Calculated properties

Calculations on amorphous Al62Si28Zr10 oxide with r2SCAN+rVV10 (remark: a learned potential made the glass) yield a specific heat capacity in the harmonic approximation at 100 K of 0.226 J/(g K), a specific heat capacity in the harmonic approximation at 150 K of 0.379 J/(g K), a specific heat capacity in the harmonic approximation at 200 K of 0.511 J/(g K), a specific heat capacity in the harmonic approximation at 250 K of 0.619 J/(g K), a specific heat capacity in the harmonic approximation at 300 K of 0.706 J/(g K) and a specific heat capacity in the harmonic approximation at 400 K of 0.830 J/(g K).
Calculations on non-crystalline Li20Nb20O60 with r2SCAN+rVV10 (remark: a learned potential made the glass) yield a specific heat capacity in the harmonic approximation at 500 K of 0.744 J/(g K) and a specific heat capacity in the harmonic approximation at 600 K of 0.771 J/(g K).
Calculations on amorphous Ge31Si9Te43S17 with r2SCAN+rVV10 (remark: a learned potential made the glass) yield a specific heat capacity in the harmonic approximation at 100 K of 0.199 J/(g K), a specific heat capacity in the harmonic approximation at 150 K of 0.234 J/(g K), a specific heat capacity in the harmonic approximation at 200 K of 0.253 J/(g K), a specific heat capacity in the harmonic approximation at 250 K of 0.265 J/(g K), a specific heat capacity in the harmonic approximation at 300 K of 0.272 J/(g K) and a specific heat capacity in the harmonic approximation at 400 K of 0.280 J/(g K).
With DFT-r2SCAN, we obtain for a-Ni60Fe34Cu6 (remark: a learned potential made the glass; some cells are partly ordered) a specific heat capacity in the harmonic approximation at 100 K of 0.240 J/(g K), a specific heat capacity in the harmonic approximation at 150 K of 0.321 J/(g K), a specific heat capacity in the harmonic approximation at 200 K of 0.362 J/(g K), a specific heat capacity in the harmonic approximation at 250 K of 0.384 J/(g K), a specific heat capacity in the harmonic approximation at 300 K of 0.397 J/(g K) and a specific heat capacity in the harmonic approximation at 400 K of 0.411 J/(g K).
Calculations on non-crystalline Ge39As29Te32 with r2SCAN+rVV10 (remark: a learned potential made the glass) yield a specific heat capacity in the harmonic approximation at 500 K of 0.270 J/(g K) and a specific heat capacity in the harmonic approximation at 600 K of 0.271 J/(g K).
Calculations on non-crystalline Sb39Se28S19Te14 with r2SCAN+rVV10 (remark: a learned potential made the glass) yield a specific heat capacity in the harmonic approximation at 100 K of 0.198 J/(g K), a specific heat capacity in the harmonic approximation at 150 K of 0.229 J/(g K), a specific heat capacity in the harmonic approximation at 200 K of 0.243 J/(g K), a specific heat capacity in the harmonic approximation at 250 K of 0.251 J/(g K), a specific heat capacity in the harmonic approximation at 300 K of 0.256 J/(g K) and a specific heat capacity in the harmonic approximation at 400 K of 0.260 J/(g K).
Calculations on non-crystalline 77ZrO2–5GeO2–18TeO2 (mol%) with r2SCAN+rVV10 (remark: a learned potential made the glass) yield a specific heat capacity in the harmonic approximation at 500 K of 0.519 J/(g K) and a specific heat capacity in the harmonic approximation at 600 K of 0.537 J/(g K).
Calculations on non-crystalline 40.9Al2O3–48.5HfO2–10.6Ta2O5 (mol%) with r2SCAN+rVV10 (remark: a learned potential made the glass) yield a specific heat capacity in the harmonic approximation at 100 K of 0.139 J/(g K), a specific heat capacity in the harmonic approximation at 150 K of 0.221 J/(g K), a specific heat capacity in the harmonic approximation at 200 K of 0.289 J/(g K), a specific heat capacity in the harmonic approximation at 250 K of 0.344 J/(g K), a specific heat capacity in the harmonic approximation at 300 K of 0.386 J/(g K) and a specific heat capacity in the harmonic approximation at 400 K of 0.442 J/(g K).